Computed values

Crystal; System; Functional; Remark; Result
excess nitrogen atom in a-Ru70Ta30; in one cell, at the highest saddle of the easiest endless path, with nearby atoms Ru 1.99, Ru 2.07, Ru 2.07, Ta 2.09, Ta 2.09, Ta 2.66 Å away, without zero-point energy; PBEsol on rescaled r²SCAN geometries; "not checked against measurements; for H in metallic glasses such barriers are mostly above the measured ones; a learned potential made the glass"; "per-atom permeation barrier relative to gaseous N2 -0.04 eV; diffusion barrier 1.64 eV"
excess chlorine atom in a-Ru80P20; in one cell, at the highest saddle of the easiest endless path, with nearby atoms Ru 2.18, Ru 2.22, Ru 2.23, Ru 2.28, Ru 2.54, Ru 2.71 Å away, without zero-point energy; r²SCAN; "not checked against measurements; for H in metallic glasses such barriers are mostly above the measured ones; a learned potential made the glass"; "per-atom permeation barrier relative to gaseous Cl2 4.46 eV; diffusion barrier 2.40 eV"
an extra O atom in amorphous Ni55W45; mean over cells, without zero-point energy; RPBE on rescaled r²SCAN geometries; "not checked against measurements; a cell of the glass isn't fully settled; the settled glass's own saddles weren't calculated, which makes the barrier unsure; for H in metallic glasses such barriers are mostly above the measured ones; a learned potential made the glass"; per-atom activation energy of the permeation coefficient with spin-triplet O2 gas as the reference 0.03 eV
excess helium atom in a-TaN; not ZPE-corrected, mean across cells; PBEsol on rescaled r²SCAN geometries; "not checked against measurements; one hop may have a higher saddle; an unconverged hop may be higher; the chain of hops may not join up in DFT; for H in metallic glasses such barriers are mostly above the measured ones; a learned potential made the glass"; "activation energy of permeation per atom, from He gas 3.69 eV; diffusion barrier 3.01 eV"